{"formula": "hydroxylated monoclinic HfO2(-111) surface (2.3 terminal OH/nm², 2.3 bridging OH/nm²)", "case": "Hf atom (in C8H19HfO3; bonded to 3 O, and to 2 O of the surface) of the adsorbed product of the step O-Hf(OtBu)3* + H2O → O-Hf(OH)(OtBu)2* + tBuOH (earlier: Hf(OtBu)4 binds at O-H and loses OtBu as tBuOH), θ = 0.76 nm⁻²", "xc": "r2SCAN ΔSCF on r2SCAN+rVV10 geometries", "remark": "its lab check passed, but had no case like this; its calibration, in a metal, may not carry over; the product may have lower forms; less sure for a transition metal in a compound", "Hf 4f7/2 binding energy (referenced to the vacuum level of the adsorbate-free surface, calibrated to one measured line) [eV]": 21.36}